First-principles data

Crystal & Symmetry & Case & Theory & Remark & Result & experimental value \\
\hline
Ga$_{2}$Sb$_{4}$P$_{5}$As & P3m1, No. 156 & - & PET-OMAD-S (machine-learned potential) & without LO-TO splitting & top optical phonon 386 cm⁻¹ & - \\
ZnSnS & P3m1, No. 156 & - & DFT-LDA & - & volume 19.3 Å³ per atom & - \\
Ru$_{3}$Ge & P6$_{3}$/mmc, No. 194 & - & r2SCAN meta-GGA & - & density 11.35 g/cm³; mean distance to the nearest neighbour 2.634 Å; lattice constant a 5.461 Å; lattice constant c 4.256 Å; mean distance from the Ru site to its 12 nearest neighbours 2.692 Å & - \\
Hf$_{3}$ZrN$_{4}$ & Pm$\bar{3}$m, No. 221 & - & PET-MAD-S 1.6 (machine-learned potential) & - & lowest optical phonon at the zone centre (negative if imaginary) 113.5 cm⁻¹ & - \\
PbHg3Te4 & I-42m & - & SCAN+rVV10 & - & volume 36.9 Å³ per atom & - \\
Cu2CdSiSe2Te2 & Fmm2 & -2.25% biaxial strain in the (100) plane & r²SCAN50 & - & calculated smallest direct gap 3.502 eV & - \\
Fe3Al2Si & P-3m1 & -1% biaxial strain in the (0001) plane & r2SCAN meta-GGA & - & density of states within about 0.2 eV of the Fermi level 0.742 states/eV per atom; spin polarisation near the Fermi level -64.30 %; largest spin moment on one atom 0.576 μB; energy relative to the unstrained cell 3.201 meV/atom; mean in-plane stress, positive in tension -4.755 GPa & - \\
Li2SrGeS3Se & Cm & on the lattice of Li2BaGeS3Se & r2SCAN meta-GGA & - & mean electron mass 0.46 electron masses & - \\
Ge$_{4}$Sn$_{2}$SeTe$_{5}$ & P3m1, No. 156 & - & r²SCANh & - & calculated band gap 0.62 eV & - \\
Fe$_{3}$Pt$_{2}$PdNi$_{6}$ & Pmm2, No. 25 & - & GGA-PBEsol & - & volume 11.9 Å³ per atom & - \\
Hf$_{4}$InGa & Cmmm, No. 65 & +1.2% uniaxial strain along [010] & GGA-PBEsol & - & volume 20.4 Å³ per atom & - \\
Bi$_{3}$Se$_{4}$ & R$\bar{3}$m, No. 166 & -2% uniaxial strain along [0001] & r²SCAN+D3(BJ) & - & mean transverse strain 0.452 % & - \\
WSO$_{6}$ & Cmmm, No. 65 & - & MACE-MPA-0 (machine-learned potential) & - & lowest optical phonon at the zone centre (negative if imaginary) -479.9 cm⁻¹ & - \\
Li$_{2}$SnF$_{6}$ & P321, No. 150 & -1% biaxial strain in the (10-10) plane & r2SCAN meta-GGA & doubtful: the cell may not be fully relaxed & mean electron mass 0.77 electron masses & - \\
Ti2PSb & P63/mmc & - & GGA-PBEsol & - & density of states within about 0.2 eV of the Fermi level 0.341 states/eV per atom & - \\
Nb3Mo5 & P4/mmm & - & GGA-PBEsol & - & volume 16.1 Å³ per atom & - \\
MnGaGe & P4/nmm & +1% biaxial strain in the (001) plane & SOGGA & - & density of states within about 0.2 eV of the Fermi level 0.685 states/eV per atom; spin polarisation near the Fermi level -54.09 %; largest spin moment on one atom 1.762 μB & unstrained MnGaGe (Cu2Sb type, P4/nmm): ordered moment 1.66 μB (for Mn, M(I) site) \\
RhSn$_{2}$ & Fddd, No. 70 & - & PET-MAD-S 1.6 (machine-learned potential) & - & bulk modulus 89 GPa & - \\
Mn$_{2}$Zn$_{3}$Al$_{3}$ & Pmmm, No. 47 & - & PET-OMat-S (machine-learned potential) & - & shear modulus (Hill average) 57.94 GPa; Young's modulus (Hill average) 144.6 GPa; Poisson's ratio (Hill average) 0.248; longitudinal speed of sound in a polycrystal 5.468 km/s; transverse speed of sound in a polycrystal 3.167 km/s; elastic Debye temperature 435.2 K & - \\
Cd$_{2}$Mg$_{6}$S$_{5}$Te$_{3}$ & P3m1, No. 156 & -0.5% biaxial strain in the (0001) plane & GGA-PBEsol & - & volume 26.5 Å³ per atom & - \\
Mn$_{3}$WO$_{8}$ & P2, No. 3 & - & GGA-PBEsol & not the ground state & volume 10.0 Å³ per atom & - \\
VIn$_{3}$O$_{6}$ & R3, No. 146 & no spin & DFT-LDA & doubtful: the average over energy may be far from the value at the Fermi level itself, and can even change the other way & density of states within about 0.4 eV of the Fermi level 0.563 states/eV per atom & - \\
Mg$_{2}$Zn$_{3}$S$_{5}$ & Imm2, No. 44 & +0.5% uniaxial strain along [010] & GGA-PBEsol & - & hole mass (harmonic mean over directions) 0.485 m_e; energy relative to the unstrained cell 0.099 meV/atom; uniaxial stress, positive in tension 0.345 GPa & - \\
K$_{7}$In$_{5}$Sb$_{4}$O$_{16}$ & P2, No. 3 & - & GGA-PBEsol & - & mean distance from the In site to its 2 nearest neighbours 2.259 Å & - \\